Simulation summary

According to Stillinger-Weber (force field), CdZn4Te5 (R3m) (remark: without LO-TO splitting) has a highest-frequency Γ mode without LO–TO splitting of 275 cm^-1.

According to PET-OMat-S (machine-learned potential), FeGe2O6Ta (P4/mmm, No. 123) (remark: without LO-TO splitting) has a highest-frequency Γ mode without LO–TO splitting of 752 cm^-1.

At the PET-OMat-S (machine-learned potential) level, calcium trisulfide (Pmm2, No. 25) (remark: without LO-TO splitting) shows a highest-frequency Γ mode without LO–TO splitting of 318 cm^-1.

According to PET-OMat-S (machine-learned potential), Ca2O6RuTi (P4/mmm, No. 123) (remark: without LO-TO splitting) has a highest-frequency Γ mode without LO–TO splitting of 804 cm^-1.

At the DFT (PBE) level, GaInN2 (P3m1, No. 156) (remark: without LO-TO splitting) shows a highest-frequency Γ mode without LO–TO splitting of 619 cm^-1.

At the DFT (PBE) level, SiGe3 (P-4m2) (+1.2% biaxial strain in the (001) plane) (remark: without LO-TO splitting) shows a highest-frequency Γ mode without LO–TO splitting of 375 cm^-1.

According to MACE-MPA-0 (machine-learned potential), CdClHgP (Pmm2, No. 25) (ε_biax = -1.2% in the (010) plane) (remark: without LO-TO splitting) has a highest-frequency Γ mode without LO–TO splitting of 363 cm^-1.

At the r2SCAN meta-GGA level, O8Ti3Zr (P2/m, No. 10) (ε_biax = -3% in the (010) plane, all other strains zero) (remark: without LO-TO splitting) shows a highest-frequency Γ mode without LO–TO splitting of 883 cm^-1.

According to PBE+D3(BJ), AgIO4 (I-42m, No. 121) (ε_biax = -2% in the (001) plane) (remark: without LO-TO splitting) has a highest-frequency Γ mode without LO–TO splitting of 761 cm^-1.

According to PET-OMat-S (machine-learned potential), Ge2Pb9Sn3 (R3m, No. 160) (remark: without LO-TO splitting) has a highest-frequency Γ mode without LO–TO splitting of 183 cm^-1.

According to DFT (PBEsol), InNa3 (Fm-3m, No. 225) (remark: without LO-TO splitting) has a highest-frequency Γ mode without LO–TO splitting of 149 cm^-1.

According to CHGNet 0.3.0 (machine-learned potential), a two-dimensional structure of Hf2SSe3 (+3% equibiaxial in-plane strain) (remark: without LO-TO splitting) has a highest-frequency Γ mode without LO–TO splitting of 227 cm^-1.

At the Stillinger-Weber (force field) level, Cd4HgS5 (P63mc) (remark: without LO-TO splitting) shows a highest-frequency Γ mode without LO–TO splitting of 380 cm^-1.

According to DFT (PBE), Be2ClN2Sc (P-6m2, No. 187) (remark: without LO-TO splitting) has a highest-frequency Γ mode without LO–TO splitting of 817 cm^-1.

At the r2SCAN+D3(BJ)-ATM level, HfSSe (P3m1) (remark: without LO-TO splitting) shows a highest-frequency Γ mode without LO–TO splitting of 306 cm^-1.

According to MACE-MPA-0 (machine-learned potential), B3PAsSb (Imm2) (remark: without LO-TO splitting) has a highest-frequency Γ mode without LO–TO splitting of 529 cm^-1.